crystal & space group & observed & method & remark & ΔH$_{f}$ [eV/atom] \\
\hline
AlC$_{4}$Ta$_{3}$ & Cmmm & - & PBEsol & - & -0.43 \\
BiO$_{6}$Pb$_{2}$V & Amm2 & - & PBEsol & - & -1.64 \\
GaAlO3 & R32 & - & PBE & - & -2.38 \\
W6RhPt & P4/mmm & - & PBEsol & - & 0.05 \\
Ni$_{5}$SnZn$_{4}$ & P4/mmm & - & PBEsol & doubtful: it includes the strain energy of another functional's geometry & -0.19 \\
B$_{2}$GaN$_{2}$P & P3m1 & - & LDA & - & -0.61 \\
AgNaO & P4/mmm & - & WC & - & -0.78 \\
ordered Si$_{0.5}$Ge$_{0.5}$O$_{2}$ & Cmmm & - & PBEsol & - & -2.28 \\
HP3-S$_{2}$Si & - & S2Si (Ibam): formation enthalpy -250.6 kJ/mol (298 K) & PBE & - & -0.65 \\
Au$_{2}$CNa$_{4}$S & Amm2 & - & PW91 & - & -0.18 \\
SiGe5P8 & Pm & - & PBEsol & - & 0.20 \\
CeLaRu$_{4}$ & F-43m & - & PET-OMat-S (machine-learned potential) & - & -0.18 \\
ordered Hf$_{0.5}$Zr$_{0.5}$O$_{2}$ & I-4m2 & - & PBE & - & -3.46 \\
ordered HfSi$_{1.5}$Ge$_{2.5}$ & R3m & - & r2SCAN+rVV10 & doubtful: it includes the strain energy of another functional's geometry & 0.21 \\
ordered In$_{0.5}$Ga$_{0.5}$S$_{0.5}$Se$_{0.5}$ & P-6m2 & - & rVV10 & doubtful: it includes the strain energy of another functional's geometry & -0.56 \\
MgNi$_{4}$S$_{6}$ & R-3 & - & PBEsol & - & -0.50 \\
orthorhombic OsB2 & Pmmn & - & r2SCAN & - & -0.22 \\
MoSe$_{4}$Ta & P-6m2 & - & r2SCAN & doubtful: it includes the strain energy of another functional's geometry & -0.80 \\
FNTi & F-43m & - & r2SCAN & - & -2.13 \\
YSc2Ga2N5 & Immm & - & rev-vdW-DF2 & doubtful: it includes the strain energy of another functional's geometry & -1.23 \\
GeSi$_{3}$TaZr$_{3}$ & Pm & - & vdW-DF-cx & doubtful: the cells may differ in a second way, such as a distortion that only some of them made, so their differences needn't come from the stated change & -0.80 \\
BaSrHfTiO6 & I-4 & - & PBEsol & - & -3.36 \\
GeIn$_{3}$SbSe$_{7}$ & P3m1 & - & rVV10 & - & -0.39 \\
BiMg$_{2}$ & P-6m2 & - & PBE+D3(BJ)+SOC & doubtful: it includes the strain energy of another functional's geometry & 0.01 \\
Nb2SSe3 & P3m1 & - & PBE+D3(BJ) & - & -0.95 \\
InGaP2 & Pmmn & - & PET-OMat-S (machine-learned potential) & - & -0.03 \\
TiAl3O6 & R3 & - & PW91 & doubtful: it includes the strain energy of another functional's geometry & -2.92 \\
ordered YSc$_{0.5}$Al$_{0.5}$N$_{2}$ & P2/m & - & PBEsol & - & -1.63 \\
WAl5 & P6322 & - & LDA & doubtful: it includes the strain energy of another functional's geometry & -0.17 \\
c-AsB & - & - & PBE & - & -0.02 \\
MoS & P6$_{3}$/mmc & - & MACE-MPA-0 (machine-learned potential) & - & -0.13 \\
O$_{4}$TaW & Cmmm & - & PBE & doubtful: it includes the strain energy of another functional's geometry & -2.16 \\